First-principles data

| compound | space group | case | functional | remark | result |
|---|---|---|---|---|---|
| WRh3 | P63/mmc | Si substituting for Rh, 1 in 18 | HSE06 hybrid DFT | - | density of states within about 0.4 eV of the Fermi level 0.485 states/eV per atom |
| Nb₂WMo₄ | R3m, rhombohedral | manganese-for-molybdenum substitution (Mn_Mo) (next to 4 Mo and 4 Nb), 1/16 substitution | HSE06 hybrid DFT | - | density of states within about 0.4 eV of the Fermi level 0.398 states/eV per atom |
| C14 TaCo₂ | - | zirconium-for-cobalt substitution (Zr_Co) (site 1 of 2), 1/24 substitution | HSE06 hybrid DFT | - | density of states within about 0.4 eV of the Fermi level 0.498 states/eV per atom; spin polarisation near the Fermi level 22.20 %; net spin moment of the cell 46.79 μB; largest spin moment on one atom 2.186 μB |
| Ca₃MgN | Pm3̄m, cubic | iron-for-magnesium substitution (Fe_Mg), 1/8 substitution | r2SCAN meta-GGA | doubtful: the cells may be in different spin or electronic states, so their differences needn't come from the stated change | density of states within about 0.4 eV of the Fermi level 0.488 states/eV per atom |
| Hf₂ZrSeTe₅ | P3m1, trigonal | niobium-for-hafnium substitution (Nb_Hf) (next to 6 Te), 1/8 substitution | r2SCAN+rVV10 | - | density of states within about 0.4 eV of the Fermi level 0.259 states/eV per atom |
| CoCuF₆ | R3̄, rhombohedral | - | GGA-PBEsol | doubtful | density of states within about 0.4 eV of the Fermi level 0.676 states/eV per atom; spin polarisation near the Fermi level -50.39 %; largest spin moment on one atom 2.506 μB |
| Zr₄SnSe₅Te₅ | P3m1, trigonal | - | DFT-LDA | - | density of states within about 0.4 eV of the Fermi level 0.302 states/eV per atom |
| HfTiCo₂Cu₂Al₂ | P4̄m2, tetragonal | neutral hafnium monovacancy (V_Hf), calculated in a cell of 32 atoms | r2SCAN meta-GGA | doubtful: the cells may be in different spin or electronic states, so their differences needn't come from the stated change | density of states within about 0.4 eV of the Fermi level 0.532 states/eV per atom; net spin moment of the cell 2.134 μB |
| SnSi₅C₄Ge₂ | Pmm2, orthorhombic | - | HSE06 hybrid DFT | - | density of states within about 0.4 eV of the Fermi level 0.079 states/eV per atom |
| ScCu₅ | F4̄3m, cubic | - | AM05 | - | density of states within about 0.4 eV of the Fermi level 0.516 states/eV per atom |
| Sc₄Ir₇Ge₆ | Im3̄m, cubic | silver-for-iridium substitution (Ag_Ir) (6-fold site), 14.3% Ag doping | LDA (VWN) | - | density of states within about 0.4 eV of the Fermi level 0.423 states/eV per atom |
| LaAu₄Ag₂ | I4/mmm, tetragonal | lead-for-silver substitution (Pb_Ag), 12.5% Pb doping | r2SCAN meta-GGA | - | density of states within about 0.4 eV of the Fermi level 0.409 states/eV per atom |